Computed values

| formula | space group | system | theory | remark | result |
|---|---|---|---|---|---|
| chalcopyrite magnesium silicon nitride | - | (110)-oriented surface, thickness t = 6.5 Å | TPSS | - | electron affinity (EA) 2.78 eV |
| CdZn4S5 | R3m | (11-20) surface, 5.8 Å film | PET-MAD-S 1.6 (machine-learned potential) | - | specific surface energy 0.53 J m-2 |
| NiPdGe<sub>2</sub> | Pmn2<sub>1</sub> | - | DFT-PBE | doubtful: it includes the strain energy of another functional's geometry | heat of formation -0.31 eV per atom |
| VNbSe4 | Cmmm | (100) surface, 8.7 Å film | DFT (LDA) | - | theoretical E<sub>g</sub> 0.00 eV |
| NiTi2 | Fm-3m | (111) surface, 10.0 Å film | DFT-PBEsol | - | specific surface energy 1.58 J m-2 |
| CuAu-type PtNi | - | (101)-oriented surface, thickness t = 17.4 Å | DFT-PBE | - | mean nearest-neighbour distance 2.627 Å; film thickness measured between the outermost atomic centers 15.21 Å; minimum atomic pair distance r<sub>min</sub> 2.612 Å |
| Al<sub>2</sub>GaAs<sub>2</sub>Sb | P3m1 | neutral Al-on-Sb antisite defect, 24-atom cell, μ<sub>i</sub> = μ<sub>i</sub>(pure element) | DFT-r2SCAN | doubtful | defect formation energy 2.17 eV |
| NbTaP<sub>2</sub> | Imm2 | - | DFT-PBE | - | heat of formation -1.00 eV per atom |
| TeSe3 | Im-3m | - | PET-OMAD-S (machine-learned potential) | - | compression modulus 74 GPa |
| GeBiAsSe<sub>4</sub> | - | 2D form | DFT-HSE06 | doubtful | electron affinity (EA) 4.73 eV |
| β-Y2Si2O7 | C2/m | (110) surface, 5.4 Å film | DFT-PBEsol | - | ionization energy 6.20 eV |
| HfZrO<sub>4</sub> (HZO) | Pmmn | (010)-oriented surface, thickness t = 7.2 Å | PET-MAD-S 1.6 (machine-learned potential) | - | specific surface energy 1.23 J m-2 |